DFT results

Crystal; Space group; Case; Method; Remark; Result
Y3Pt2CuAl3; P-62m; -; HSE06 hybrid DFT; -; density of states within about 0.2 eV of the Fermi energy 0.477 states/eV per atom
InGa4Sb3As2; R3m; -; GGA-PBEsol; -; V/N 27 Å³ per atom
ScSn3C3N; Pm; -; SevenNet-0 (machine-learned potential); -; V/N 16 Å³ per atom
Cd4S2SeTe; R3m; [1-100] axis strained uniaxially by -0.75%; PET-OMAD-S (machine-learned potential); -; "strain energy per atom 0.207 meV atom⁻¹; stress along the uniaxial loading direction (positive for tension) -0.311 GPa"
MgHfPtZn; F-43m; 15 GPa; GGA-PBEsol; -; lowest q = 0 optical phonon frequency ν_opt (minus sign if imaginary) 124.2 1/cm
InGaNAs; Pmc21; -; GGA-PBEsol; -; V/N 19 Å³ per atom
K2LaRuO6; Fm-3m; -; GGA-PBEsol; -; compression modulus 114 GPa
Na2LiPSe4; I-4; -; r2SCAN meta-GGA; without LO-TO splitting; highest Γ-point phonon frequency 423 1/cm
CdY2O4; Cmcm; -; GGA-PBEsol; doubtful; mh* (harmonic average over directions) 1.487 m_e
ilmenite-type NaNbO3; R-3; -; SOGGA11; without LO-TO splitting; highest Γ-point phonon frequency 783 1/cm
MgLaNS; R3m; -; GGA-PBEsol; without LO-TO splitting; highest Γ-point phonon frequency 408 1/cm
TiPd2O6; P-31m; constrained to the ZrPd2O6 lattice; GGA-PBEsol; doubtful: two programs disagree under PBEsol; lowest q = 0 optical phonon frequency ν_opt (minus sign if imaginary) -120.5 1/cm
Ca2Zn2SiGe; C2/m; -; GGA-PBEsol; -; "polycrystalline longitudinal sound velocity 5.275 km/s; polycrystalline shear wave velocity 3.257 km/s; elastic Debye temperature θD 389.9 K"
Na2PdS2; Immm; -; GGA-PBEsol; -; compression modulus 43 GPa
NaK3TiS4; P-43m; -; r2SCAN meta-GGA; -; "theoretical density 1.302 g/cc; mean NN distance 2.737 Å; lattice parameter along the a axis 7.390 Å; ⟨d⟩ from the K site to its 4 NNs 3.021 Å"
Sr2CuZn; R3m; -; HSEsol; -; "density of states within about 0.2 eV of the Fermi energy 0.569 states/eV per atom; mean Fermi velocity ⟨vF⟩ 6.029 10⁵ m/s"